DFT results

chalcopyrite BeSiAs2 by r2SCAN meta-GGA -> cell volume per atom 19.0 Å3/atom
MnSbO2I (P21/m) by HSE06 hybrid DFT (remark: not the ground state) -> lowest q = 0 optical phonon frequency ν_opt (minus sign if imaginary) 40.66 cm⁻¹
AuInSn (P2/m, monoclinic) by BEEF-vdW -> enthalpy of formation -0.06 eV/atom
Nb10MnRe (I4/mmm, tetragonal) by r2SCAN+rVV10 -> density of states within about 0.4 eV of the Fermi energy 0.911 states/eV per atom
Sc3Sn (P63/mmc), on the lattice of Ti3Sn by r2SCAN meta-GGA -> mean NN distance 2.898 Å, average nearest-neighbor distance at the 12-coordinate Sc site 2.935 Å
Hg2Sn2As3Sb (C2, monoclinic) by MACE-MPA-0 (machine-learned potential) -> bulk modulus B0 33 GPa
K3RbMgAs2 (R3m, rhombohedral) by r2SCAN meta-GGA (remark: without LO-TO splitting) -> highest Γ-point phonon frequency 414 cm⁻¹
WV2C2 (R-3m, rhombohedral) by r2SCAN meta-GGA (remark: without LO-TO splitting) -> highest Γ-point phonon frequency 628 cm⁻¹
BaPt3 (R-3m, rhombohedral) by r2SCAN meta-GGA -> cell volume per atom 24.6 Å3/atom
Ga2Al4AsSb5 (P3m1, trigonal) by r2SCAN+SOC -> average electron effective mass 0.09 mₑ
TiNiGa (P-62m, hexagonal), under biaxial strain of +1% in the (10-10) plane, other dimensions fixed by MACE-MPA-0 (machine-learned potential) (remark: without LO-TO splitting) -> highest Γ-point phonon frequency 232 cm⁻¹
PdGeS4 (P2/m, monoclinic), at 2 GPa by DFT-LDA (remark: without LO-TO splitting) -> highest Γ-point phonon frequency 358 cm⁻¹